Simulation summary

[PBE0-D3(BJ)//ωB97X-D3(BJ)] gas-phase dissociative electron attachment e⁻ + n-Si4H10 → SiH3SiH2SiH2SiH2 + H⁻, parent molecule: tetrasilane (remark: not checked against measurements): thermochemical threshold Eth(0 K) = 2.97 eV
[HISS] c-silicon, chlorine-vacancy pair (Cl_i–V_Si), total magnetic moment 0 μB for q = +1 and 1 μB for q = 0 (remark: may be a broken-symmetry spin state; such values missed their lab check): structural relaxation energy of the q = +1 state from the atomic positions of the q = 0 state = 0.29 eV, Huang–Rhys factor for lattice relaxation after the charge-state change 0 → +1, evaluated in charge state +1 = 13, effective phonon energy at charge +1, +1/0 configuration coordinate = 22 meV, structural relaxation energy of the q = 0 state from the atomic positions of the q = +1 state = 0.21 eV, Huang–Rhys factor for lattice relaxation after the charge-state change +1 → 0, evaluated in charge state 0 = 11, effective phonon energy at charge 0, +1/0 configuration coordinate = 19 meV
[ωB97X-D3(BJ)] gaseous Ru(O)H2⁻, doublet, anion of: dihydridooxoruthenium: distance between the ruthenium and oxygen atoms = 1.666 Å, r(Ru-H) (center to ligand) = 1.644 Å, H-Ru-H bond angle = 112 degrees, narrowest H–Ru–O angle = 117 degrees, max. bond angle H-Ru-O = 118 degrees
[B2GP-PLYP-D3(BJ)//ωB97X-D3(BJ)] reaction AlH3(AsH3)(g) + e⁻ → AlH3(g) + AsH3⁺(g) + 2e⁻ (remark: not checked against measurements): thermochemical threshold Eth(0 K) = 10.12 eV
[r²SCAN on HSE06 geometries] 3C-gallium phosphide, gallium vacancy, charge 0, spin 3/2, about Td symmetry, nucleus: Ga with 4 P at 2.36 to 2.37 Å, 5.98 Å from the atom with the most spin, mean of 12 alike: N↑ − N↓ in the atom's Voronoi cell = 0.006 electrons
[r²SCAN+rVV10] shorted FeCAP made of (001)-oriented Pca21 Hf0.5Zr0.5O2 and (100)-oriented, oxygen-terminated IrO2 electrodes, 8 cation planes thick, ordered alloy, rutile IrO2 strained to fit the film, abrupt single-domain model, polarization counted from cubic fluorite, polarized from bottom to top, with one O vacancy in the outermost layer at the top interface, one per 79 Å², neutral cell (remark: not checked against measurements; the film became distorted at an interface): vacancy formation energy E_f (O2 reference at 0 K, no correction) = 3.17 eV, defect-induced Bader electron gain of the bottom electrode's own atoms = 0.04, number of electrons accepted from the defect by the atoms of the top electrode itself, from Bader charge analysis = 0.87
[r²SCAN on r²SCAN+rVV10 geometries] a-Al2O3 (7.2 F/nm²), Cl atom (bonded to Ta, and to Al of the surface; Cl-Ta 2.62 Å, Cl-surface Al 2.19 Å) of intact adsorbed TaCl5, coverage = 0.90/nm2 (remark: one small patch, and a learned potential made the glass; the surface is metastable, as it has a lower form; a bond of the surface opens): Cl Bader charge (ground state) = -0.74 e, Bader charge of Cl with the core hole (hole charge included) = -0.02 e, number of electrons gained by the adsorbate on core-hole formation from Bader analysis, which overestimates the charge transfer = 0.14
[HSE06-D3(BJ)//r²SCAN+rVV10] F-terminated α-cristobalite SiO2(101) (4.9 F nm⁻²), etch step (*O)3SiF + HCl(g) → (*O)2SiClF + *OH (HCl breaking the Si-O back bond), cell area 1.63 nm² (remark: r2SCAN+rVV10 missed its lab check on barriers): reaction barrier measured from the adsorbed initial state = 1.50 eV, barrier height relative to the separated reactants = 1.30 eV, Ea,rev = 0.52 eV, largest energy rise from any state to a later one on the reaction profile (overall barrier) = 1.50 eV
[harmonic transition-state theory on rev-vdW-DF2] surface reaction SiH2I* → SiHI* + H* on the Si-terminated PtSi(011) surface (axes b < a < c) (remark: this method missed its lab check on barriers): log10 k_fwd (s⁻¹) at 200 °C = 7.3, log10 k_fwd (s⁻¹) at 300 °C = 8.2, log10 k_fwd (s⁻¹) at 400 °C = 8.8, log10 of the reverse rate coefficient in s⁻¹ per surface site at 300 °C, for unit coverages of the reacting species = 5.6
[r²SCAN+rVV10//rev-vdW-DF2] CC(O)CHC(C)O(ads) → CHC(C)O(ads) + CCO(ads) on O-covered Rh(211), initial O coverage 5.6 atoms nm⁻², supercell area of 1.07 nm² (remark: not checked against measurements; the layer rearranges into a higher form than its reference, and a lower one may exist; the search may have missed a lower arrangement of the layer; the slab's lower magnetic state isn't used): reaction energy for separately adsorbed reactants and products = -0.07 eV
[r²SCAN] amorphous InGaZnO4 (cooled at 270 K/ps), Zn atom (bonded to 4 O at 1.96 to 2.07 Å), defect-free, quenched sample 5 (remark: such values missed their lab check; a learned potential made the glass; the sign means little, as η is near 1): ⁶⁷Zn NMR quadrupolar coupling parameter C_Q = 14.5 MHz, quadrupole asymmetry parameter η = 0.90
[RPBE ΔSCF on r²SCAN+rVV10 geometries] bare Ru(0001) surface, surface Ru atom (bonded to H and 9 Ru; level with the adsorbate-free surface's top heavy atom; one of 4 alike) beside reacted SiH4 (split into SiH (on Ru) and 3 × H (on Ru)), coverage = 0.99/nm2 (remark: its lab check passed, but had no case like this; other products may be lower): Ru 3d5/2 BE (vs. EF, one-point calibration to experiment) = 279.70 eV, Ru 3d5/2 relative binding energy (substrate line set to zero) = -0.30 eV